formula & space group & functional & computed electronic band gap [eV] \\
\hline
monoclinic Ni$_{12}$GaTe$_{20}$Cl$_{3}$ & C2/m, monoclinic & r²SCAN+rVV10 & 0.00 \\
cubic potassium thioantimonite (K$_{3}$SbS$_{3}$) & P2$_{1}$3, cubic & r²SCAN+rVV10 & 3.02 \\
monoclinic K$_{15}$Sc$_{7}$Ir$_{8}$O$_{30}$ & C2/m, monoclinic & HSE06 & 3.46 \\
tetragonal LiTlCd$_{2}$Te$_{4}$ & I$\bar{4}$2m, tetragonal & HSE06 & 1.38 \\
trigonal SrBiSbO$_{6}$ & P312, trigonal & an optimally tuned hybrid with spin-orbit coupling & 4.12 \\
trigonal Ra$_{3}$In$_{4}$Se$_{5}$ & P$\bar{3}$m1, trigonal & r²SCAN+rVV10 & 1.18 \\
tetragonal TlAl$_{7}$P$_{8}$S$_{32}$ & I$\bar{4}$, tetragonal & HSE06+D3 & 3.04 \\
WTeF4 & I4mm & DD-RSH-CAM with spin-orbit coupling & 4.36 \\
AgMg4GaS6 & P3 & HSE06 & 3.31 \\
orthorhombic Sc$_{4}$Os$_{3}$In & Cmmm, orthorhombic & r2SCAN & 0.00 \\
Eu2Pa2O7 & Fd-3m & HSE06 & 0.00 \\
monoclinic Na$_{6}$Mg$_{2}$Al$_{2}$HfSnO$_{12}$ & C2, monoclinic & HSE06 & 5.43 \\
orthorhombic OsSeS & Pca2$_{1}$, orthorhombic & HSE06 & 0.55 \\
Cd2PI & I-42d & HSE06 & 1.99 \\
rhombohedral Cs$_{6}$Rb$_{8}$Si$_{4}$Te$_{3}$F$_{24}$ & R$\bar{3}$m, rhombohedral & HSE06 & 3.11 \\
Mg2HfSe4 & P4122 & r²SCAN+rVV10 & 1.59 \\